Task: estimate the r2SCAN result for CrNbN in P4/nmm.
Answer: wavelength of the reflectance dip 730 nm and R_min at the reflectivity dip 46 %

Task: estimate the r2SCAN result for CaNi4C in P6/mmm.
Answer: average Bader volume per Ca atom 12.1 Å^3, average Bader volume per Ni atom 12.9 Å^3 and average Bader volume per C atom 8.4 Å^3

Q: What does HSE06 give for orthorhombic La2Co9Al in Cmmm?
A: The calculated band gap is 0.00 eV.

Task: estimate the r2SCAN result for tetragonal Mg4Sn5 in I4/mmm.
Answer: Sn–Sn nearest-neighbor distance 3.15 angstrom and Mg–Sn nearest-neighbor distance 3.24 angstrom